DFT results

Compound, Symmetry, Case, Method, Remark, Result, measured
zinc-blende cadmium(II) sulfide(110) surface, -, -, DFT-r2SCAN, -, γ_surf 0.5 J/m2, -
ZrMnO3, "R3c, rhombohedral", -, DFT-HSE06, -, calculated min. direct gap 4.56 eV; bandgap calculated with spin–orbit coupling (SOC) 4.53 eV, -
ZrNb3Mn4Sb4, P-43m, (111) surface, DFT-PBEsol, -, γ_surf 1.8 J/m2, -
GaInNiO4, "C2/c, monoclinic", -, r2SCAN+U, -, atomic volume 11 Å³ per atom, -
wurtzite indium(III) antimonide, -, -, DFT-HSE06, -, calculated min. direct gap 0.37 eV, "InSb (ZnS type, F-43m): band gap = 0.17 eV (298 K)"
AlBaO4, "P1, triclinic", -, DFT-r2SCAN, -, E_f -2.4 eV atom⁻¹, -
Ba3V2O8, R-3m, (10-11) surface, DFT-r2SCAN, -, γ_surf 0.7 J/m2, -
GaFeMn2, "Cmcm, orthorhombic", -, DFT-r2SCAN, -, calculated energy band gap 0.0 eV, -
Ti2ZrO5, "P2/c, monoclinic", -, r2SCAN+U, -, atomic volume 11 Å³ per atom, -
YSbSe4, "Pnma, orthorhombic", -, r2SCAN+rVV10, -, E_f -1.0 eV atom⁻¹, -
BeCN2, "R-3m, rhombohedral", -, derived from DFT (r2SCAN), -, starting DFT (r2SCAN) gap for G0W0 2.91 eV, -
CrKTe2, "R-3m, rhombohedral", -, r2SCAN+rVV10, the magnetic order is undecided, site magnetic moment (max.) 3.23 μB; magnetization 0.30 T; magnetic energy difference ΔE = E_other − E_FM (lowest-energy other order) 0.0 meV per magnetic atom, -
SnCa2S4, "Pbam, orthorhombic", -, r2SCAN+rVV10, -, atomic volume 23 Å³ per atom, -
HfNbFe3Ru, R3m, -, DFT-PBEsol, -, atomic volume 14 Å³ per atom, -
In3Na, "Pnma, orthorhombic", -, DFT-r2SCAN, -, E_f -0.2 eV atom⁻¹, -
KVH3, Pm-3m, -, r2SCAN+rVV10, -, site magnetic moment (max.) 2.00 μB; magnetization 0.00 T; magnetic energy difference ΔE = E_other − E_FM (lowest-energy other order) -118 meV per magnetic atom, -